Compound & Space group & Method & Remark & Formation energy per atom [eV per atom] \\
\hline
Ta2TiMo5 & No. 139 & WC & doubtful: it includes the strain energy of another functional's geometry & -0.15 \\
ordered CoSi1.5Ge0.5 & No. 224 & DFT-HSE06 & doubtful: it includes the strain energy of another functional's geometry & -0.21 \\
ZrCoZn5 & P4/mmm & PET-OMat-S (machine-learned potential) & - & -0.15 \\
Mg2SnSiN4 & No. 82 & DFT-PBEsol & - & -0.82 \\
Ba4AsI5 & Immm & SOGGA & - & -1.77 \\
ZnCu2In2S5 & No. 1 & DFT-r2SCAN & - & -0.68 \\
Ir5Ni2Si2Ge2 & No. 156 & DFT (LDA) & - & -0.26 \\
MgLa3O & No. 221 & WC & doubtful: it includes the strain energy of another functional's geometry & -1.25 \\